DFT results

ScGa2N3 [Cmc21], (010) surface, 8.6 Å film by HSE06 → calculated smallest direct gap 3.045 eV
K2NiF4-type C2S(100) slab, 7.1 Å film by HSEsol → calculated smallest direct gap 4.634 eV
Sc2SiS(11-20) slab [R-3m, No. 166], 3.7 Å film by r2SCAN+rVV10 → calculated smallest direct gap 0.505 eV
AsSe2 [C2/m, No. 12], nanosheet, 1 layer by r2SCAN+rVV10 → calculated smallest direct gap 1.723 eV